| crystal | case | theory | remark | result |
|---|---|---|---|---|
| Q³ α-cristobalite SiO2(101) surface (4.9 SiOH nm⁻²) | band of the antisymmetric C-H stretch of CH3 bonded to N (the lower in wavenumber of 2 such; 2 modes per cell) at the reacting site after the step O-H* + SiMe2(NMe2)2 → O-SiMe2(NMe2)* + HNMe2, in-plane cell area of 1.6 nm² | DFT-PBEsol | not checked against measurements; the product may have lower forms; rough, from few k-points | infrared intensity (per cell, summed over both in-plane directions) 35 km/mol |
| otherwise H-covered Si(110) | band of the bend of SiH bonded to three Si (mixed with the bend of SiH bonded to Ge and two Si; one mode per cell) at the reacting site before the step SiH2Cl2(g) → SiHCl2* + H* (at two bonded surface atoms (bare Ge and bare Ge)), 1.3 nm² cell | DFT-PBEsol | not checked against measurements | infrared intensity (per cell, field normal to the surface) 0.0 km/mol |